{"compound": "AlP", "space_group": "F-43m", "system": "undissociated screw dislocation, Burgers vector 1/2⟨110⟩, line along ⟨110⟩, core structure: glide set, reconstructed with a double period, dipole array with cores 19 Å apart", "method": "dielectric-dependent r2SCAN hybrid on r2SCAN geometries", "remark": "not checked against measurements", "line energy (core and elastic parts) [eV/Å]": 0.947}
{"compound": "Si", "system": "complex of a substitutional Ge atom and interstitial H (Ge_{Si}–H_{i}), charge 0, spin 1/2, about C3v symmetry, nucleus: Si with 4 Si at 2.34 to 2.36 Å, 8.15 Å from the atom with the most spin, mean of 3 alike", "method": "r2SCAN on HSE06 geometries", "remark": "this charge is never the stable one; probably depends on the cell's size; the isotropic part lacks core polarization", "isotropic ²⁹Si hyperfine coupling a [MHz]": -23.8, "axial ²⁹Si hyperfine coupling b (A∥ = a + 2b) [MHz]": -0.76}
{"compound": "clean tungsten (110) surface", "system": "reaction [C5H4N]* + Mo(CO)6 → [C5H4N]Mo(CO)5* + CO at a full inhibitor layer of pyridine (bound by pyridine → C5H4N* + ½ H2; 4.7 per nm²), 1.48 nm² slab cell, gas phase at 10 Pa", "method": "transition-state theory on rev-vdW-DF2//r2SCAN+rVV10", "remark": "not checked against measurements; a higher saddle may lie on the way; with estimated vibrations", "Arrhenius activation energy of the reaction from the adsorbed state (250 °C) [eV]": 2.94, "log10 of the rate constant of the reaction from the adsorbed state in s⁻¹ (250 °C)": -18.3, "log10 of the reverse rate constant in s⁻¹ (250 °C)": 4.2, "log10 of the reaction probability per collision (250 °C)": -32.7}
{"compound": "gas-phase reaction GaF3(NHMe2) → GaF3 + HNMe2", "method": "ωB97M(2)//PBE0-D3(BJ)", "remark": "this method missed its lab check", "bond dissociation enthalpy at 298 K [kJ/mol]": 178.9}
{"compound": "initially bare CoSi2(111), ending in a Si-Co-Si trilayer, after adsorbing 3.6 F per nm²", "system": "reaction 1/2 F2(g) → F(surface), surface unit cell of 1.10 nm²", "method": "r2SCAN+rVV10", "remark": "not checked against measurements", "mean reaction energy (from zero up to this coverage) [eV]": -4.14, "mean reaction energy (from 0.9 per nm² up to this coverage) [eV]": -4.16}
{"compound": "Al3Sc", "space_group": "Pm-3m", "system": "Sc-site Mo (MoSc)", "method": "r2SCAN", "remark": "not checked against measurements", "formation energy relative to that of Mo's most stable site (extreme Al-rich limit, where a native defect costs no energy) [eV]": 0.00, "formation energy relative to that of Mo's most stable site (extreme Sc-rich limit, where a native defect costs no energy) [eV]": 1.70, "formation energy relative to that of Mo's most stable site (chemical potentials midway between their two extremes) [eV]": 0.00}
{"compound": "clean Cu2O(111)", "system": "ordered monolayer of the thiol C10H5F17S (R-SH → RS* + H*, R = 1H,1H,2H,2H-perfluorodecyl, H* on a surface anion), molecular coverage 2.15 nm⁻², 2 per periodic cell", "method": "BEEF-vdW on rev-vdW-DF2 geometries", "remark": "this kind of calculation missed its lab check; such changes were mostly too negative; a non-stoichiometric surface may be more stable; includes a rearrangement of the surface", "change in work function on coating (the step in the vacuum level, with no band bending) [eV]": -0.65}
{"compound": "C2H6 on the Ru/Si-terminated CsCl-type RuSi(110) surface", "method": "detailed balance with unit sticking on optB88-vdW//rev-vdW-DF2", "remark": "the same calculation in rev-vdW-DF2 missed its lab check on binding energies", "log10 of the desorption rate constant in s⁻¹ (200 °C)": 11.4, "log10 of the desorption rate constant in s⁻¹ (300 °C)": 11.8, "log10 of the desorption rate constant in s⁻¹ (400 °C)": 12.0}